Computed values

When Ni₂VSi₃ (Ibam) is calculated with r²SCAN, the density of states within about 0.4 eV of the Fermi energy is 0.480 states/eV per atom and the energy relative to the P4̄m2 ordering is 84.62 meV atom⁻¹. We ran r²SCAN on Ni₉Y₂Mg (R3m) (-1.5% biaxial strain parallel to (101̄0)) and found that its density of states within about 0.4 eV of the Fermi energy is 0.816 states/eV per atom, its spin polarisation in the vicinity of the Fermi level is -38.42 % and its largest atomic spin magnetic moment is 0.407 μB. When Nb₃TiS₄Se₄ (P3m1) (at p = 1.5 GPa) is calculated with r2SCAN+D3(BJ) (remark: doubtful), the density of states within about 0.4 eV of the Fermi energy is 0.362 states/eV per atom. We ran GGA-PBEsol on W₈Ta₂Ti (C2/m) and found that its density of states within about 0.4 eV of the Fermi energy is 0.533 states/eV per atom, its G_H is 113.1 GPa, its Hill Young's modulus E_H is 298.8 GPa, its ν_H is 0.321, its longitudinal sound velocity v_l (polycrystalline) is 4.905 km/s and its S-wave velocity of the polycrystalline material is 2.518 km/s. When L12 Pd₃Cr (Pm3̄m) is calculated with WC, the density of states within about 0.4 eV of the Fermi energy is 1.193 states/eV per atom and the largest atomic spin magnetic moment is 3.072 μB. We ran HSE on In12C2P3N (P1) (+1.2% biaxial strain in the (001) plane) and found that its density of states within about 0.4 eV of the Fermi energy is 0.217 states/eV per atom, its energy difference ΔE with respect to the unstrained lattice is 1.517 meV atom⁻¹ and its average in-plane stress (tensile positive) is 1.016 GPa. When Cu3SbTe4 (Pmm2) (Amm2 order) is calculated with r²SCAN, the density of states within about 0.4 eV of the Fermi energy is 0.445 states/eV per atom. When MgAu4P2 (P42/mnm) is calculated with r2SCAN-L, the density of states within about 0.4 eV of the Fermi energy is 0.174 states/eV per atom. When Co₇PdGe₄ (P3̄m1) is calculated with HISS, the density of states within about 0.4 eV of the Fermi energy is 0.428 states/eV per atom. When Ga₄Zn₂Rh₈MgLi (I4/mmm) is calculated with r²SCAN, the density of states within about 0.4 eV of the Fermi energy is 0.363 states/eV per atom. When Bi₂AgPd₉ (P4/mmm) (at p = 8 GPa) is calculated with r2SCAN+SOC, the density of states within about 0.4 eV of the Fermi energy is 0.582 states/eV per atom. When CuPt₁₂Re₃ (P4/mmm) (shear strain of +4.5% between the [001] and [100] directions) is calculated with PBEsol+SOC, the density of states within about 0.4 eV of the Fermi energy is 1.093 states/eV per atom. We ran r2SCAN+rVV10 on Ga₄Ni₄Ru₃FeMn₄ (P4̄3m) (-0.75% strain applied along the [111] axis) and found that its density of states within about 0.4 eV of the Fermi energy is 0.511 states/eV per atom, its spin polarisation in the vicinity of the Fermi level is 63.42 % and its largest atomic spin magnetic moment is 3.415 μB. We ran GFN1-xTB (tight binding) on Sn2Si5C4Ge3 (R3m) and found that its density of states within about 0.4 eV of the Fermi energy is 0.228 states/eV per atom. We ran SCAN+rVV10 on RuTa₁₅ (Pm3̄m) (at p = 2.5 GPa) and found that its density of states within about 0.4 eV of the Fermi energy is 1.132 states/eV per atom. We ran HSE on Al₃OsHf₂ (P6₃/mmc) and found that its density of states within about 0.4 eV of the Fermi energy is 0.465 states/eV per atom, its G_H is 104.4 GPa, its Hill Young's modulus E_H is 258.9 GPa, its elastic tensor component C11 is 279.0 GPa, its elastic tensor component C12 is 108.4 GPa and its elastic tensor component C13 is 98.91 GPa. When InPu₂Si (P4/mmm) is calculated with BEEF-vdW (remark: not the ground state), the density of states within about 0.4 eV of the Fermi energy is 2.412 states/eV per atom and the largest atomic spin magnetic moment is 5.493 μB. We ran GGA-PBEsol on RhVTi (P2/c) (at p = 20 GPa) and found that its density of states within about 0.4 eV of the Fermi energy is 0.938 states/eV per atom. When Hg3Sn3S2Te4 (P4mm) is calculated with TASK, the density of states within about 0.4 eV of the Fermi energy is 0.271 states/eV per atom. We ran DFT-LDA on WTi (Cmmm) and found that its density of states within about 0.4 eV of the Fermi energy is 1.280 states/eV per atom. We ran MS2 on Zr₈SiC₃ (R3̄m) (at p = 12 GPa) and found that its density of states within about 0.4 eV of the Fermi energy is 0.530 states/eV per atom. We ran HSE on Cu4SiGeTe6 (Cm) (-2.4% biaxial strain in the (100) plane, other dimensions held) and found that its density of states within about 0.4 eV of the Fermi energy is 0.086 states/eV per atom, its energy difference ΔE with respect to the unstrained lattice is 13.14 meV atom⁻¹ and its average in-plane stress (tensile positive) is -3.484 GPa. We ran GGA-PBEsol on BAl6P6Sb (R3m) and found that its density of states within about 0.4 eV of the Fermi energy is 0.105 states/eV per atom. When Ni₂Co₂RuSi₁₀ (R3m) is calculated with GGA-PBEsol, the density of states within about 0.4 eV of the Fermi energy is 0.282 states/eV per atom. When Ag8CuSn3 (P3m1) is calculated with OFR2 (remark: doubtful), the density of states within about 0.4 eV of the Fermi energy is 0.361 states/eV per atom. We ran v2-sregTM on BiSn₄As₂ (P1) and found that its density of states within about 0.4 eV of the Fermi energy is 0.273 states/eV per atom. We ran mTASK on TaSTe (F4̄3m) (with the lattice vectors of HfSTe) and found that its density of states within about 0.4 eV of the Fermi energy is 0.666 states/eV per atom. We ran GGA-PBEsol on CdHf₃C₂ (P6₃/mmc) (+2.4% biaxial (112̄0) strain at constant perpendicular cell length) and found that its density of states within about 0.4 eV of the Fermi energy is 0.404 states/eV per atom, its energy difference ΔE with respect to the unstrained lattice is 18.32 meV atom⁻¹ and its average in-plane stress (tensile positive) is 7.498 GPa. When TaNbN2 (Pm) (Pm order with 33% unlike pairs) is calculated with GGA-PBEsol, the density of states within about 0.4 eV of the Fermi energy is 0.137 states/eV per atom and the total energy minus that of the Pmm2 configuration in which 25% of pairs are unlike is -0.378 meV atom⁻¹. When Pt3CuNiAl3 (I4mm) (-1% biaxial strain in the (100) plane) is calculated with GGA-PBEsol, the density of states within about 0.4 eV of the Fermi energy is 0.450 states/eV per atom, the energy difference ΔE with respect to the unstrained lattice is 2.560 meV atom⁻¹ and the average in-plane stress (tensile positive) is -2.633 GPa. When GeIn₄STe₆ (P3̄m1) (-3% biaxial (0001) strain at constant perpendicular cell length) is calculated with WC, the density of states within about 0.4 eV of the Fermi energy is 0.343 states/eV per atom. We ran HSE on Co₈W₃Mo (P4̄m2) and found that its density of states within about 0.4 eV of the Fermi energy is 0.389 states/eV per atom, its spin polarisation in the vicinity of the Fermi level is 3.24 % and its largest atomic spin magnetic moment is 2.112 μB.